{"formula": "Sr2CaIr", "sg": "Pnma", "case": "(010) surface, 4.8 Å film", "xc": "optB88-vdW", "calculated VBM–CBM gap [eV]": 0.00}
{"formula": "rhombohedral aluminum carbide", "case": "W at the Al position (4-fold site), substituted fraction x = 1/28", "xc": "HSE06 hybrid DFT", "remark": "doubtful: it includes the strain energy of another functional's geometry", "substitutional energy [eV]": 4.31}
{"formula": "Sc3Rh4Cu", "sg": "R-3m", "case": "neutral Rh-on-Sc antisite defect (8-fold site), 32 atoms per supercell", "xc": "r2SCAN meta-GGA", "density of electronic states g(E) within roughly 0.4 eV on either side of the Fermi level [states/eV per atom]": 0.618}
{"formula": "Mg2Sc2Au3Zn", "sg": "P-4m2", "case": "neutral missing Au atom (site 3 of 3), 32-atom supercell, referenced to the pure elements", "xc": "HSE06 hybrid DFT", "remark": "doubtful: it includes the strain energy of another functional's geometry", "ΔEf [eV]": 2.12}
{"formula": "CoPt3", "sg": "I4/mmm", "case": "Ir substituting for Co, 1 in 8", "xc": "GGA-PBEsol", "density of electronic states g(E) within roughly 0.4 eV on either side of the Fermi level [states/eV per atom]": 1.320, "DOS spin polarization near EF [%]": -23.31, "total magnetic moment per cell [μB]": 20, "highest spin magnetic moment among all atomic sites [μB]": 1.981}
{"formula": "geikielite (magnesium titanate)", "case": "Te at the Ti position, substituted fraction x = 1/8", "xc": "AM05", "remark": "doubtful: it includes the strain energy of another functional's geometry", "substitutional energy [eV]": 7.31}
{"formula": "ZnCd4S2Te3", "sg": "Cm", "xc": "GGA-PBEsol", "remark": "doubtful: the gap is so narrow that the bands may be inverted", "CBM effective mass [m₀]": 0.06}
{"formula": "Ga4Al2N5P", "sg": "Cm", "case": "neutral missing Ga atom (site 1 of 4), 36-atom supercell, referenced to the pure elements", "xc": "r2SCAN+D4", "remark": "doubtful: it includes the strain energy of another functional's geometry", "ΔEf [eV]": 6.00}
{"formula": "monocalcium aluminate", "sg": "P2_1/m", "case": "Ta at the Ca position, substituted fraction x = 1/4", "xc": "HSE06 hybrid DFT", "lattice constant a [Å]": 5.528, "b lattice parameter [Å]": 3.733, "c lattice constant [Å]": 7.059, "average distance from the impurity site to the 7 nearest atoms [Å]": 2.372, "volumetric strain based on volume per atom [%]": -1.352}
{"formula": "Y4Zr3O12", "sg": "R-3", "case": "(0001) surface, 8.8 Å film", "xc": "DFT-LDA", "remark": "doubtful: it includes the strain energy of another functional's geometry", "surface energy γ [J/m²]": 1.15}
{"formula": "CrIr5", "case": "(10-10)-oriented film, t_film ≈ 12 Å, surface ∥ parent {11-20}_hex, Ni replacing the outermost Ir", "xc": "r2SCAN meta-GGA", "remark": "doubtful: the cells may be in different spin or electronic states, so their differences needn't come from the stated change", "net magnetization [μ_B/atom]": 0.46}
{"formula": "Mg2Cd2Se3Te", "sg": "R3m", "xc": "MACE-MPA-0+D3(BJ) (machine-learned potential)", "compression modulus [GPa]": 44}
{"formula": "Zn2In3MnS8", "sg": "R-3m", "xc": "HSE06 hybrid DFT", "highest spin magnetic moment among all atomic sites [μB]": 4.193}
{"formula": "KBaCoH6", "sg": "F-43m", "xc": "r2SCANh", "calculated largest spacing between adjacent energy levels near the Fermi level [eV]": 3.540, "calculated HOMO-LUMO energy gap ΔEHL [eV]": 3.540}
{"formula": "CaNiIn2", "case": "(001)-oriented film, film thickness ~8 Å", "xc": "HSE06 hybrid DFT", "calculated VBM–CBM gap [eV]": 0.00}
{"formula": "W2TlInO2Br8", "sg": "P-1", "xc": "rev-vdW-DF2", "remark": "doubtful: it relaxed to a cell whose proportions differ from the given one's by over 8%", "formation energy [eV/atom]": -1.14}
{"formula": "InGaAlAs3(11-20) surface", "sg": "P3m1", "case": "4.1 Å thick film", "xc": "HSE06 hybrid DFT", "calculated direct gap Eg,dir [eV]": 2.568}
{"formula": "PbCdZn2Se4(100) surface", "sg": "I-4", "case": "9.2 Å thick film", "xc": "r2SCAN meta-GGA", "VBM depth below vacuum [eV]": 5.81}
{"formula": "SnSiO3", "sg": "R-3", "case": "neutral O self-interstitial, 30 atoms per supercell", "xc": "HSE06 hybrid DFT", "calculated largest spacing between adjacent energy levels near the Fermi level [eV]": 3.427, "calculated HOMO-LUMO energy gap ΔEHL [eV]": 3.427}
{"formula": "InAl2P2Sb", "sg": "Imm2", "case": "(100) surface, 12.3 Å film", "xc": "HSE06 hybrid DFT", "electron affinity (EA) [eV]": 4.08}
{"formula": "K4AgAuP2", "sg": "C2/m", "case": "neutral Au self-interstitial, 32 atoms per supercell", "xc": "HSE06 hybrid DFT", "calculated largest spacing between adjacent energy levels near the Fermi level [eV]": 1.134, "calculated HOMO-LUMO energy gap ΔEHL [eV]": 0.000}
{"formula": "ThOHCl", "sg": "R-3m", "case": "sheet, 2 layers", "xc": "r2SCAN meta-GGA", "remark": "doubtful", "CBM effective mass [m₀]": 3.27}
{"formula": "SnSe3(100) surface", "sg": "P2_1/m", "case": "11.1 Å thick film", "xc": "HSEsol", "remark": "doubtful: it includes the strain energy of another functional's geometry", "surface energy γ [J/m²]": 0.13}
{"formula": "MnCo3Ga2", "sg": "Cmmm", "case": "neutral Ga-on-Mn antisite defect, 24 atoms per supercell", "xc": "r2SCAN meta-GGA", "mean outward relaxation of the nearest neighbours around the defect [Å]": 0.005, "largest atomic shift in the host crystal [Å]": 0.056}
{"formula": "W2Ag2CuAl3", "sg": "P4mm", "case": "vanadium at the W position (next to 4 Ag, 4 Al and 4 Cu), substituted fraction x = 1/8", "xc": "DFT-LDA", "density of electronic states g(E) within roughly 0.4 eV on either side of the Fermi level [states/eV per atom]": 0.623, "DOS spin polarization near EF [%]": 0.73, "total magnetic moment per cell [μB]": 2.085, "highest spin magnetic moment among all atomic sites [μB]": 2.023}
{"formula": "Mn2Cl2BrI", "sg": "Cm", "xc": "r2SCAN+rVV10", "lattice constant a [Å]": 6.661, "b lattice parameter [Å]": 3.839, "c lattice constant [Å]": 12.47}
{"formula": "Cu2CdGeTe4", "sg": "I-42m", "case": "Re substituting for Cu, 1 in 8", "xc": "r2SCAN meta-GGA", "lattice constant a [Å]": 6.199, "c lattice constant [Å]": 12.13, "average distance from the impurity site to the 4 nearest atoms [Å]": 2.553, "volumetric strain based on volume per atom [%]": 1.649}
{"formula": "Zr3SiO8", "sg": "I-42m", "case": "neutral missing Zr atom (4-fold site), 24 atoms per supercell", "xc": "BLYP", "calculated largest spacing between adjacent energy levels near the Fermi level [eV]": 3.199, "calculated HOMO-LUMO energy gap ΔEHL [eV]": 0.239}
{"formula": "HfNiGa(10-10) surface", "sg": "P-62m", "case": "17.6 Å thick film", "xc": "PET-MAD-S 1.6 (machine-learned potential)", "surface energy γ [J/m²]": 2.37}
{"formula": "Pd2Au3CuSn6", "sg": "C2/m", "case": "(110) surface, 4.1 Å film", "xc": "r2SCAN meta-GGA", "density of electronic states g(E) within roughly 0.2 eV on either side of the Fermi level [states/eV per atom]": 0.510}
{"formula": "Hf3Rh2PdGaAl2", "sg": "Cm", "case": "Mn at the Rh position, substituted fraction x = 1/6", "xc": "HSE06 hybrid DFT", "remark": "doubtful: the run may have ended in a false, metastable or unconverged electronic or spin state", "density of electronic states g(E) within roughly 0.4 eV on either side of the Fermi level [states/eV per atom]": 0.375}
{"formula": "Cu3NiAl6", "sg": "Amm2", "xc": "r2SCAN+rVV10", "density of electronic states g(E) within roughly 0.4 eV on either side of the Fermi level [states/eV per atom]": 0.359}